Calculated properties

When C1 Ge1 Pb1(112̄0) (P3̄m1, trigonal) (3.9 Å film) is calculated with DFT (LDA) (remark: doubtful), the average DOS within approximately ±0.2 eV of the Fermi level is 0.219 states/eV per atom.
When the Ba-Sr-Mg-In compound BaSrMg₂In₆ (C222, orthorhombic) is calculated with DFT-r2SCAN, the average nearest-neighbor distance around Ba (CN = 16) is 3.809 Å.
When a sheet of PtSe2 (R-3m) (2 layers) is calculated with r2SCAN+rVV10, the electron affinity (EA) is 4.58 eV.
We ran DFT-PBEsol on V_Br⁰ (site 1 of 2) in Ag1 Br6 Na2 Sb1 (R3, rhombohedral) (40-atom cell) and found that its net magnetic moment of the simulation cell (spin only) is 1 μ_B and its highest spin magnetic moment among all atomic sites is 0.391 μ_B.
When Fe_Ir (site 1 of 3) in La₂Ir₄RhGe₃ (lanthanum iridium rhodium germanide) (C222, orthorhombic) (1 in 12) is calculated with DFT-PBEsol (remark: doubtful: it relaxed to a cell whose proportions differ from the given one's by over 8%), the average DOS within approximately ±0.4 eV of the Fermi level is 0.626 states/eV per atom.
We ran DFT-HSE06 on P substituting for O (site 2 of 3) in Mn4SnO8 (C2/m) (1 in 16) (remark: not the ground state) and found that its computed maximum gap around the Fermi energy is 1.926 eV, its computed electronic gap between occupied and empty levels is 1.926 eV, its net magnetic moment of the simulation cell (spin only) is 33 μ_B and its highest spin magnetic moment among all atomic sites is 4.413 μ_B.
We ran r2SCAN+rVV10 on Moᵢ⁰ in Mo3 Nb1 S2 Se6 (P3m1, trigonal) (36-atom cell) and found that its maximum atomic displacement in the host lattice is 1.470 Å.
When In2 Se1 Te1(112̄0) (R3̄m, rhombohedral) (6.4 Å film) is calculated with PET-MAD-S 1.6 (machine-learned potential), the surface energy σ is 0.35 J m⁻².